## Sn₆Cu₃Ir₈Zr₇Sc₃Li₄Sb₄ (#6)
r²SCAN results
modulus of rigidity (G): 70 GPa
Young's modulus (Y): 179 GPa

## Ac2MgHfS6 (P21/c)
a fit to the RPA's screening (on r2SCAN's bands) results
inverse range of the dielectric screening: 1.30 Å⁻¹

## Ti₃Sc₃N₅ (#160)
r²SCAN results
modulus of rigidity (G): 135 GPa
Young's modulus (Y): 335 GPa

## Pd₃NiS₄ (#84)
r²SCAN results
modulus of rigidity (G): 37 GPa
Young's modulus (Y): 101 GPa

## SnAlCsO₄ (#4), (001) slab
r²SCAN results
remark: may be polar
surface formation energy: 1.11 J/m^2

## AlRu₄Si₃ (#229)
GGA-PBEsol results
crystal density: 8.62 g/cm^3
E_hull (compound itself excluded from the hull): 13 meV per atom
N(EF): 0.19 per eV per atom

## orthorhombic BeSiN2 (Pna21), (320) surface
r²SCAN results
remark: may be polar
surface formation energy: 2.67 J/m^2

## CaNdAlO4 (Pnma)
HSE results
remark: without spin-orbit coupling
minimum direct CB1–CB2 splitting near the CBM (HSE06, up to 5 eV): 0.89 eV

## K₆Rb₆Cs₂Si₄Te₃F₂₄ (#119)
r²SCAN results
crystal density: 3.24 g/cm^3
E_hull (compound itself excluded from the hull): 5 meV per atom
cohesive energy: 4.26 eV per atom

## NiNdSi₂ (#63), (110) slab, non-spin-polarized
r²SCAN results
surface formation energy: 1.47 J/m^2

## VMn₆Si₁₁O₃₀ (#1)
r2SCAN+U results
calculated band gap: 1.51 eV

## SiC3 (I-42d)
r²SCAN results
B0: 300 GPa